Computed values

compound; symmetry; theory; remark; energy relative to the I4/mmm (form 1) phase [meV atom⁻¹]
InPd₃; Pm3̄m, #221; DFT-PBE; doubtful: it includes the strain energy of another functional's geometry; 25.81